DFT results

At the DFT-LDA level, monoclinic AgBr₄ in No. 12 (remark: doubtful) shows a density of states within about 0.2 eV of the Fermi level of 0.517 states/eV per atom.

At the WC level, cubic NiRhPdGa in No. 216 (remark: doubtful: it includes the strain energy of another functional's geometry) shows a formation energy of -0.3 eV per atom.

At the r²SCAN+D3(BJ) level, trigonal NbWS₃Se in No. 156 shows a density of states within about 0.4 eV of the Fermi level of 0.369 states/eV per atom, a shear modulus (Hill average) of 32.92 GPa, a Young's modulus (Hill average) of 82.87 GPa, an elastic constant C11 of 206.1 GPa, an elastic constant C12 of 61.84 GPa and an elastic constant C13 of 8.79 GPa.

According to rVV10, orthorhombic C₂Cl₄N₃Bi in No. 63 has a volume of 20 Å³ per atom.